DFT results

GaF3(01-12) at its sixfold site, top Ga atom (originally bonded to 6 F) carrying 3 CH3 (the surface has 3 F fewer), 2.01 nm² cell | r²SCAN+rVV10 (remark: a state may be metastable) | Bader charge on Ga: 1.54 e | total net charge on the ligands (Bader): -0.83 e | Δz(Ga), outward positive: 1.67 angstrom | length of the shortest bond between Ga and a surface atom: 1.93 angstrom | number of bonds anchoring the gallium atom to the surface that remain: 1
pristine β-Ga2O3(010), top Ga atom (originally bonded to 3 O) carrying 2 OCH3 (the surface has 2 H on its O atoms), 1.37 nm² cell | r²SCAN+rVV10 (remark: the surface is metastable, as it has a lower form) | Bader charge on Ga: 1.96 e | total net charge on the ligands (Bader): -1.29 e | Δz(Ga), outward positive: 0.28 angstrom | length of the shortest bond between Ga and a surface atom: 1.82 angstrom | number of bonds anchoring the gallium atom to the surface that remain: 2